DFT results

r2SCAN meta-GGA run on S substituting for Cu at the coincidence interface of Al-terminated θ-CuAl2(001) with Ti(0001), Γ = 1/1.08 atoms/nm², 3:15 interface supercell, twisted by 15°, Ti lattice strained 0.1% and -3.6% (remark: not checked against measurements; an idealized interface, with no sites tried inside the Ti; the partner has distorted; the host has moments that may be an artifact; the interface was relaxed in a higher electronic state; the conductor would break within itself first) finished: substitutional-solute segregation energy to the CuAl₂ fracture surface from bulk CuAl₂ (negative for favorable segregation) = -2.40 eV
r2SCAN+rVV10 run on S substituting for Al at the coincidence interface of Al-terminated θ-CuAl2(001) with two sheets of graphene, one solute atom per 1.08 nm², matched at 3:20 surface cells, rotated by 15°, graphene strained by 3.5% and -0.4% (remark: not checked against measurements; an idealized interface, with no sites tried inside the graphene) finished: substitutional-solute segregation energy to the CuAl₂ fracture surface from bulk CuAl₂ (negative for favorable segregation) = -1.84 eV
r2SCAN meta-GGA run on S substituting for Al at the metastable form of the coincidence interface of Al-terminated θ-CuAl2(001) with Ta-terminated WC-type TaN(0001), areal solute density 1/1.08 nm⁻², commensurate 3:15 surface cells, θ = 15°, ε(TaN) = 0.1%, -3.7% (remark: not checked against measurements; an idealized interface, with no sites tried inside the TaN; the clean interface may be only metastable; the fracture surfaces are metastable; the host has moments that may be an artifact; the conductor would break within itself first) finished: segregation energy at the TaN fracture surface relative to substitutional solute in bulk CuAl₂ (negative if favourable) = -4.67 eV
r2SCAN meta-GGA run on Al substituting for Cu at the coincidence interface of Al-terminated θ-CuAl2(001) with TiN(001), interface area per antisite atom 0.72 nm², commensurate at 1:4 surface cells, 0° twist, TiN strains 0.3% / 0.3% (remark: not checked against measurements; an idealized interface, with no sites tried inside the TiN) finished: free-surface segregation energy of an antisite atom in CuAl₂, segregated to the CuAl₂ fracture surface (negative if bound) = 0.03 eV